Simulation summary

hydroxylated α-cristobalite SiO₂(101) (single silanols, 4.9 OH/nm²), C atom (in C8H8O2Ru; bonded to 2 H and 2 C; one of 2 alike) of the adsorbed product of the step Ru(chd)(CO)3 → Ru(chd)(CO)2* + CO (chd = 1,3-cyclohexadiene), coverage 0.61 per nm² | r2SCAN on r2SCAN+rVV10 geometries (remark: the product may have lower forms) | Q_Bader of C (ground state): 0.04 e | atoms-in-molecules (AIM) charge on C with the core vacancy present and its charge counted: -1.06 e | adsorbate Bader electron gain in the core-hole state (overstates charge transfer): 0.06